Computed values

## La5Ru3Al2 in I213, Mn substituting for Ru, 1 in 12
HSE06 results
remark: doubtful
theoretical ε(lowest unoccupied) − ε(highest occupied): 0.037 eV
net magnetic moment of the simulation cell (spin only): 3 Bohr magnetons

## triclinic Ga6Al2P7Sb in P1, substitutional zinc on the aluminum site (Zn_Al) (next to 2 P and 2 Sb), 1 out of 4
r2SCAN results
theoretical ε(lowest unoccupied) − ε(highest occupied): 0.000 eV

## tetragonal CsNiC2N2Cl in I4/mmm, substitutional copper on the nickel site (Cu_Ni) (next to 4 C), 1 out of 4
PBEsol results
remark: doubtful
theoretical ε(lowest unoccupied) − ε(highest occupied): 0.000 eV

## rhombohedral VTe2H in R3m, neutral vacant vanadium site (Va_V), 28-atom supercell
LDA results
theoretical ε(lowest unoccupied) − ε(highest occupied): 0.000 eV

## trigonal W3MoSe3Te5 in P3m1, substitutional bismuth on the tungsten site (Bi_W) (next to 6 Se), 1 out of 9
HSE06 results
theoretical ε(lowest unoccupied) − ε(highest occupied): 0.000 eV

## hexagonal SiGe in P6_3mc, substitutional manganese on the silicon site (Mn_Si) (site 1 of 3), 1 out of 18
HSE06 results
remark: doubtful: the moment doesn't fit the electron count, so bands are partly filled on this k-mesh
theoretical ε(lowest unoccupied) − ε(highest occupied): 0.000 eV
net magnetic moment of the simulation cell (spin only): 4 Bohr magnetons
largest on-site spin moment: 4.026 Bohr magnetons

## Ti4AlN3 MAX phase, substitutional lead on the titanium site (Pb_Ti) (6-fold site), 4.17% Pb doping
r2SCAN+SOC results
theoretical ε(lowest unoccupied) − ε(highest occupied): 0.000 eV

## AgInSe2 in R-3m
HSE06 results
theoretical ε(lowest unoccupied) − ε(highest occupied): 0.197 eV

## cubic Hf2C in Fd-3m, substitutional zirconium on the hafnium site (Zr_Hf), 1 out of 32
HSE06 results
theoretical ε(lowest unoccupied) − ε(highest occupied): 0.146 eV

## trigonal Mo3SnS5Se3 in P3m1, neutral vacant sulfur site (Va_S) (site 4 of 5), 36-atom supercell
vdW-DF3-opt1 results
remark: doubtful: the cells may differ in a second way, such as a distortion that only some of them made, so their differences needn't come from the stated change
theoretical ε(lowest unoccupied) − ε(highest occupied): 0.090 eV

## Mg11CrSi12O36 in Imm2
r2SCAN+rVV10 results
theoretical ε(lowest unoccupied) − ε(highest occupied): 1.324 eV

## antifluorite Mg2Ge in Fm-3m, P substituting for Mg, 1 in 16
vdW-DF-C09 results
theoretical ε(lowest unoccupied) − ε(highest occupied): 0.000 eV

## ε-FeSi in P213, Ir substituting for Si, 25% Ir
revPBE0 results
remark: doubtful: the moment doesn't fit the electron count, so bands are partly filled on this k-mesh
theoretical ε(lowest unoccupied) − ε(highest occupied): 0.000 eV
net magnetic moment of the simulation cell (spin only): 9.667 Bohr magnetons
largest on-site spin moment: 2.629 Bohr magnetons

## orthorhombic tantalum pentoxide (Ta2O5) in Pmmn, substitutional platinum on the tantalum site (Pt_Ta), 25% Pt doping
DD-r2SCANH results
remark: doubtful: a hybrid seldom loses a moment, so this one has probably kept a false state from its start
theoretical ε(lowest unoccupied) − ε(highest occupied): 0.000 eV
net magnetic moment of the simulation cell (spin only): 0.002 Bohr magnetons
largest on-site spin moment: 0.005 Bohr magnetons

## orthorhombic YAgS2 in Pnma, neutral vacant silver site (Va_Ag), 32-atom supercell
HSE06 results
remark: doubtful: a missing or small moment may come from starting with too little spin, or none
theoretical ε(lowest unoccupied) − ε(highest occupied): 0.000 eV

## trigonal SrRuCoO6 in P312, neutral hydrogen interstitial (H_i), 27-atom supercell
TASK results
remark: doubtful
theoretical ε(lowest unoccupied) − ε(highest occupied): 0.000 eV

## monoclinic ZrO2 in P21/c, Ca substituting for Zr, 1 in 8
DD-RSH-CAM results
theoretical ε(lowest unoccupied) − ε(highest occupied): 3.117 eV
net magnetic moment of the simulation cell (spin only): 2 Bohr magnetons
largest on-site spin moment: 0.806 Bohr magnetons

## triclinic In7As2Sb5 in P1, neutral arsenic-on-antimony antisite defect (As_Sb) (site 3 of 5), 42-atom supercell
HSE12s results
remark: doubtful: the step to a band edge, which was taken from another method's bands, may not hold here
theoretical ε(lowest unoccupied) − ε(highest occupied): 0.114 eV

## MgCd2Hg2Te5 in F222, Bi substituting for Te (next to 4 Hg), 1 in 15
PBEsol results
theoretical ε(lowest unoccupied) − ε(highest occupied): 0.000 eV

## monoclinic Pb4Sn3S4Se3 in Cm, substitutional chlorine on the sulfur site (Cl_S) (site 3 of 4), 1 out of 12
r2SCAN results
theoretical ε(lowest unoccupied) − ε(highest occupied): 0.000 eV

## cubic NaLuPd6O8 in Pm-3, neutral interstitial oxygen (O_i), 32-atom supercell
mBEEF results
theoretical ε(lowest unoccupied) − ε(highest occupied): 0.000 eV

## orthorhombic PdSe2 in Pbca, Zr substituting for Pd, 1 in 8
MS1 results
theoretical ε(lowest unoccupied) − ε(highest occupied): 0.000 eV

## tetragonal tin selenide (SnSe) in I4/mmm, substitutional bromine on the selenium site (Br_Se), 1 out of 18
mBEEF results
theoretical ε(lowest unoccupied) − ε(highest occupied): 0.000 eV

## Pb6CdTe7 in I4/mmm, In substituting for Pb (site 2 of 3), 1 in 12
r2SCAN+rVV10 results
theoretical ε(lowest unoccupied) − ε(highest occupied): 0.000 eV